crystal, case, theory, remark, result
the gas-phase reaction Si(NHEt)(OMe)3 → Si(NH2)(OMe)3 + C2H4, -, r2SCAN-D4//PBE0-D3(BJ), not checked against measurements, "heat of reaction at 298 K (ΔH, negative if exothermic) 71.5 kJ/mol"
SiH3(NMe2) adsorbed on bare Cu2O(111), "molecular adsorbate, areal density 0.81 nm⁻²", r2SCAN+rVV10, "at best metastable, as a reacted form is lower in r2SCAN+rVV10", "Q_Bader(adsorbate), net 0.12 e; adsorbate-induced shift of the vacuum level -0.89 eV"
V_O near the a-HfO₂/a-InGa₃Zn₂O₈ interface, "at a depth of 2.0 Å in amorphous HfO₂ from interface 2, 3-fold coordinated by Hf", DFT-HSE06, one site in one model; this method missed its lab check, "A_iso(177Hf) of the atom with the highest spin population, q = +1 232.1 MHz"
"single W atom on suspended monolayer h-BN with a B monovacancy, 2% biaxial tension applied", at its final position after adsorption, r2SCAN+rVV10, -, "Bader effective charge of W, positive for electron loss 1.47 e; W magnetic moment (Hirshfeld) 2.50 μ_B; net spin magnetization 3 μ_B; minimum W–N separation 1.93 angstrom"